Computed values

We ran GGA-PBEsol on orthorhombic CuPSe [Pnma, orthorhombic] and found that its near-Fermi-level density of states (DOS, window half-width ≈ 0.4 eV) is 0.209 states/eV per atom, its G_VRH is 27.92 GPa, its Young's modulus E in the Hill approximation is 75.16 GPa, its Poisson's ratio (Hill) is 0.346, its aggregate compressional wave velocity VP is 4.835 km/s and its shear sound speed (polycrystalline) is 2.346 km/s.
When the (100) facet of tetragonal CaRuSn [P4/nmm, tetragonal] (13.5 Å film) is calculated with r²SCAN+rVV10, the electron work function is 3.67 eV.
When the (10-10) facet of hexagonal Sc2ZnAl3 [P6_3/mmc, hexagonal] (9.2 Å film) is calculated with GGA-PBEsol, the near-Fermi-level density of states (DOS, window half-width ≈ 0.2 eV) is 0.879 states/eV per atom.
We ran HSE06 on wurtzite CdO and found that its calculated smallest direct gap is 1.101 eV. In the lab, CdO (Fm-3m) shows a smallest direct gap of 2.28 eV.
When Bi_In in D019 Ti3In [P6_3/mmc, hexagonal] (1 in 6) is calculated with LDA (remark: doubtful: it includes the strain energy of another functional's geometry), the substitution energy is -0.06 eV.
When rhombohedral TiF [R-3m, rhombohedral] is calculated with HSE06+D3(BJ), the near-Fermi-level density of states (DOS, window half-width ≈ 0.2 eV) is 0.254 states/eV per atom and the Fermi velocity averaged over the Fermi surface is 1.406 10⁵ m/s.
When monoclinic Be2Pb2PAs3 [C2, monoclinic] is calculated with HSE06, the average distance from Pb to its 4 nearest neighbors is 2.670 Å.
We ran r²SCAN on CsRbMgMnF6 [Pmmm] and found that its G_VRH is 40.03 GPa, its Young's modulus E in the Hill approximation is 101.8 GPa, its largest local magnetic moment (spin contribution) is 4.624 μ_B, its mixing enthalpy with respect to P4/mmm Rb2MgMnF6 and P4/mmm Cs2MgMnF6 is 2.063 meV per atom, its Poisson's ratio (Hill) is 0.271 and its aggregate compressional wave velocity VP is 5.251 km/s.
When orthorhombic YbNi2As2 [Fmmm, orthorhombic] is calculated with MACE-MPA-0 (machine-learned potential), the K0 is 103 GPa.
We ran WC on the (110) facet of tetragonal MoRh3Al2 [P4/mmm, tetragonal] (8.1 Å film) and found that its electron work function is 4.76 eV.
When the (101) facet of tetragonal Zr2Sn [I4/mmm, tetragonal] (13.8 Å film) is calculated with GGA-PBEsol, the surface energy per unit area is 1.90 J m-2.
We ran r²SCAN on the (11-20) facet of hexagonal Co5Cu [P-6m2, hexagonal] (4.9 Å film) and found that its magnetic moment per atom is 1.57 μB/atom.